Computed values

DFT (r2SCAN) gives Pt2Si3(10-12) surface (P63/mmc) (remark: perhaps lowered by a distortion) a surface energy γ of 1.21 J/m^2.

r2SCAN+rVV10 predicts that Ca5Al2Sb6(041) surface (Pbam) has a surface energy γ of 0.72 J/m^2.

DFT (r2SCAN) predicts that Sc7Co2Te2(010) surface (Imm2) has a surface energy γ of 0.81 J/m^2.

DFT (r2SCAN) gives the (103) surface of Zr3SiO8 (I-42m) a surface energy γ of 1.52 J/m^2.

DFT (PBEsol) gives RbMo3S3(31-40) surface (P63/m) a surface energy γ of 0.23 J/m^2.

DFT (r2SCAN) predicts that Ba3SnO4(001) surface (Pnma) has a surface energy γ of 0.60 J/m^2.

DFT (r2SCAN) gives Sr3Ga2O6(11-20) surface (R3c) a surface energy γ of 1.54 J/m^2.

r2SCAN+rVV10 gives columbite-type cadmium metavanadate(110) surface a surface energy γ of 0.90 J/m^2.

DFT (r2SCAN) gives the (11-1) surface of LuBiO4 (P2/c) a surface energy γ of 0.96 J/m^2.

DFT (r2SCAN) gives Gd2ZrO5(100) surface (Cmcm) a surface energy γ of 0.87 J/m^2.

DFT (r2SCAN) gives KCu2VS4(010) surface (Ama2) a surface energy γ of 0.15 J/m^2.

DFT (r2SCAN) gives Zr5ZnSn3(11-20) surface (P63/mcm) a surface energy γ of 1.67 J/m^2.

DFT (r2SCAN) gives a (110)-oriented surface of CaGa2S4 (calcium thiogallate) (P21/c) (remark: perhaps lowered by a distortion) a surface energy γ of 0.54 J/m^2.

DFT (r2SCAN) predicts that NbWB(131) surface (Cmcm) has a surface energy γ of 3.52 J/m^2.

DFT (r2SCAN) predicts that HfZr7N8(100) surface (Fm-3m) has a surface energy γ of 1.60 J/m^2.

r2SCAN+U+rVV10 predicts that tetragonal strontium nickel molybdate(101) surface has a surface energy γ of 1.41 J/m^2.

DFT (r2SCAN) predicts that Fe3Co4Si(101) surface (I4/mmm) has a surface energy γ of 2.75 J/m^2.

r2SCAN+rVV10 gives a (01-15)-oriented surface of SiTe (silicon monotelluride) (R3m) a surface energy γ of 0.39 J/m^2.

DFT (r2SCAN) predicts that Sc5Si4(401) surface (Cmce) has a surface energy γ of 1.53 J/m^2.

DFT (r2SCAN) gives Pd5GaP(100) surface (P4/mmm) a surface energy γ of 1.47 J/m^2.

r2SCAN+rVV10 gives Sr19Ga9N9(100) surface (C2/m) a surface energy γ of 0.72 J/m^2.

r2SCAN+U+rVV10 predicts that NiGe(BO3)2(01-12) surface (R-3) has a surface energy γ of 1.41 J/m^2.

DFT (r2SCAN) gives Mg4Ag2Ga5(101) surface (P2/m) a surface energy γ of 0.79 J/m^2.

DFT (r2SCAN) predicts that Sc6Pd7Ga16(110) surface (Fm-3m) has a surface energy γ of 1.09 J/m^2.